PBE0 gives Na4HgAs2 (space group R-3m) a theoretical minimum direct band gap of 2.012 eV.
HSE06@PBE predicts that monoclinic ordered CdS₀.₆₂₅Se₀.₃₇₅ (space group Pm, #6) (+0.5% uniaxial strain along [001]) has a theoretical bandgap energy of 1.76 eV.
PBE gives orthorhombic ordered Zr₀.₅Ti₀.₅Si (space group Pmn2₁, #31) (+1% biaxial strain in the (010) plane) a distance from zirconium to the furthest atom in its first coordination sphere of 2.944 Å and an out-of-plane strain ε_⊥ for the (010) orientation of -0.819 %.
LDA gives Co4NiRuCu2 (space group P2/m) a magnetic moment per atom of 0.74 μ_B/atom.
PBEsol predicts that cubic Na₂PdI₆ (space group Fm3̄m, #225) has an atomic volume of 35.4 Å³ per atom.
r²SCAN predicts that tetragonal Ba₂ZrPbO₆ (space group P4/mmm, #123) has a m_e* of 0.22 m_0.
SevenNet-l3i5 (machine-learned potential) gives rhombohedral Cs₂TiBr₃I₃ (space group R3m, #160) a ΔH_f of -1.45 eV atom⁻¹.
PET-OMat-S (machine-learned potential) predicts that monoclinic ScTl₂GaSe₄ (space group P2/m, #10) has an atomic volume of 26.3 Å³ per atom.
PBEsol gives PbSrZrSnO6 (space group P4/mmm) a ΔH_f of -2.40 eV atom⁻¹.
PBEsol predicts that TaVCN (space group R3m) has a density of states within about 0.2 eV of the Fermi energy of 0.420 states/eV per atom and an average Fermi velocity of 4.708 10⁵ m/s.
PBE gives PtOTe (space group P3m1) a ΔH_f of -0.23 eV atom⁻¹.
GFN1-xTB (tight binding) gives orthorhombic Ga₃Al₃P₄As₂ (space group Pmm2, #25) a G_H of 33.94 GPa and a polycrystalline Young's modulus (Hill) of 86.35 GPa.
PBE predicts that half-Heusler NbRuSb (space group F-43m) has a Poisson's ratio from the Hill-averaged bulk and shear moduli of 0.327, a v_L (polycrystal) of 5.385 km s⁻¹, a transverse elastic wave velocity in the polycrystal of 2.730 km s⁻¹ and a θ_D from elastic constants of 337.5 K.
PBE gives cubic K₂CuBiBr₆ (space group Fm3̄m, #225) an orientationally averaged effective hole mass (harmonic average) of 0.413 m_0.
r²SCAN gives Ta2W2CN (space group P2/m) an atomic volume of 13.0 Å³ per atom.
r²SCAN gives WMoRu5Ir (space group Amm2) an atomic volume of 14.1 Å³ per atom.